Computed values

Q: What does a mean-field microkinetic model on r2SCAN+rVV10//rev-vdW-DF2 (worse than guessing on published processes) give for the Ru(DMBD)(CO)3/O2/H2 ABC-type thermal ALD process for Ru on Ru(10-15) (doses: 10 Pa for 2 s then 100 Pa for 10 s then 100 Pa for 10 s, with 5 s purges, dmbd: 2,3-dimethylbutadiene) (remark: this model missed its lab check; every site acts as a step edge in the model; the precursor already loosens a ligand as it lands; the model has no sink for the precursor's carbon, so any that stays limits growth; self-limited growth)?
A: The net Ru growth per cycle (200 °C) is 9.0 atoms/nm², the net Ru growth per cycle (300 °C) is 3.9 atoms/nm² and the net Ru growth per cycle (400 °C) is 3.0 atoms/nm².

Q: What does HSE06 give for a Cd_Al center in aluminum antimonide (AlSb) (remark: spin-orbit coupling matters here, and is left out; may be too deep; not converged with the cell's size; not checked against measurements)?
A: The transition level above valence band (0/-1) is 0.27 eV and the transition level below conduction band (0/-1) is 1.48 eV.

Task: estimate the r2SCAN+rVV10 result for the ligand transfer F* + SnCl4 → Cl* + SnFCl3, which hands Cl to a top Si atom (originally bonded to 3 O and 1 F) on α-cristobalite SiO2(101) with 4.9 F per nm² (1.63 nm² cell).
Answer: Cl-Si distance at the transition state (a bond that the reaction forms) 2.23 Å, Sn-F distance at the transition state (a bond that the reaction forms) 2.12 Å, Sn-Cl distance at the transition state (a bond that the reaction breaks) 2.55 Å, F-Si distance at the transition state (a bond that the reaction breaks) 1.90 Å and lower bound on the transition state's imaginary frequency 41 cm-1

Q: What does PBE0-D3(BJ)/SMD//B3LYP-D4 give for the aqueous cleavage of the Si-N bond of Si(OSiH3)(NH2)2-NHSiH3 (a cluster model of silicon oxynitride) by HO2⁻ (keeping its O-O bond) (plus 3 explicit H2O, etchant conc. 1 M, proceeding associatively) (remark: this method missed its lab check; ωB97M-V's Si-N barriers are far below those from measured etch rates)?
A: The Gibbs energy barrier at 25 °C (largest rise from the reactants or any minimum reached first) is 45.5 kJ/mol and the log10 of the Eyring rate per bond in s⁻¹ (25 °C, 1 mol/L of etchant) is 4.8.

Q: What does r2SCAN give for an O atom (bonded to 4 Zn; 2.93 Å from the defect) at an O vacancy (charge 0; the missing O was bonded to 4 Zn; nearest metals Zn at 1.6 Å, Zn at 1.7 Å, Zn at 1.8 Å, Zn at 2.5 Å and In at 3.0 Å) in amorphous InZnO_x (In/Zn = 1/5) (remark: such values missed their lab check; a learned potential made the glass; it may ionize in a larger cell)?
A: The quadrupole coupling C_Q of ¹⁷O is 1.21 MHz and the field-gradient asymmetry η is 0.47.

Task: estimate the r2SCAN result for Fd-3m diamond doped to a level of 2.8×10²¹/cm³ by replacing 1.56% of its C with Ga (neutral dopants in a periodic supercell, undoped r2SCAN lattice parameters, without SOC) (remark: not checked against measurements; its carriers are neither clearly free nor bound; the valence band edge is ill-defined).
Answer: shift on doping of the lowest level into which the valence band edge splits -1.016 eV, spectral weight of the lowest level into which the valence band edge splits 33 %, shift on doping of the second-lowest level into which the valence band edge splits 0.669 eV and spectral weight of the second-lowest level into which the valence band edge splits 63 %

Task: estimate the DD-RSH-CAM result for a W_Al center in cubic ordered Ga0.875Al0.125As [F-43m] (ordered phase of the alloy) (remark: spin-orbit coupling matters here, and is left out; less sure for a partly filled d or f shell).
Answer: transition level above valence band (+1/0) 0.95 eV, transition level below conduction band (+1/0) 0.76 eV, transition level above valence band (0/-1) 1.49 eV and transition level below conduction band (0/-1) 0.22 eV

Task: estimate the rev-vdW-DF2 result for the reaction Hf(MeCp)(NH2)* + H* → Hf(NH2)* + MeCpH* on Hf/N-terminated HfN(100) (MeCpH: 1-methylcyclopentadiene) (remark: this method puts whole depositions too far uphill).
Answer: reaction energy (each species adsorbed separately) 1.99 eV

Q: What does r2SCAN+rVV10 on rescaled rev-vdW-DF2 geometries give for subsurface interstitial H under the ferromagnetic Ni(100) surface (1.8 hydrogen atoms per nm², in the most stable of the sites lying 2.15 to 4.3 Å under the surface)?
A: The absorption energy (H taken from gaseous ½ H2, negative if exothermic) is 0.11 eV.

Q: What does r2SCAN give for interstitial C at the Σ5 (210)[001] symmetric tilt grain boundary in fcc Cu (one C atom per 0.14 nm² of boundary, pulled along its normal at 0 K with the lateral lattice held, 30-site bicrystal 3.6 Å across at its narrowest with boundaries 12 Å apart) (remark: not checked against measurements; usually a few % past an instability)?
A: The ideal tensile strength (the highest normal stress) is 20.7 GPa.

Task: estimate the HSE06 result for W on Ga's site with added H near the interface of amorphous Al2O3 on β-Ga2O3(-201) (2.3 Å on the β-Ga2O3 side of interface 1) (remark: one site in one model; the passivant doesn't stay bonded at the defect; its depth differs with its charge).
Answer: net spin moment (charge state +1) 3 μB and largest Hirshfeld spin of one atom, on W (charge state +1) 2.33 μB

Task: estimate the HSE06 ΔSCF on r2SCAN geometries result for an In atom (neighbours O at 2.10, 2.20, 2.23, 2.24 and 2.25 Å; H at 1.96 Å; nearest metal Zn at 3.08 Å; 1.96 Å from the defect) at an O vacancy with one H 4.4 Å away (charge -1; as H on metal; the missing O was bonded to 3 In; the metals nearest to the vacant site are In at 1.5 Å, In at 2.2 Å, Ga at 2.5 Å, In at 2.7 Å and In at 3.5 Å) in amorphous In-Ga-Zn oxide (In:Ga:Zn = 3:1:2) (remark: not checked against measurements; a learned potential made the glass; it may ionize in a larger cell; metals trap two of the electrons, and in HSE06 such forms are almost never as stable as charge +1; includes a lasting rearrangement of the glass; without the cell's charged background, about 0.2 eV higher per unit of positive charge).
Answer: core-level In 3d binding-energy shift (relative to its element's mean in the defect-free film) -0.11 eV